r2SCAN gives the (10-1) surface of PdIrO4 [P2/m] a γ_surf of 0.95 J/m². HSE06 predicts that SnSr2 [No. 225] has a computed E_gap of 0.91 eV.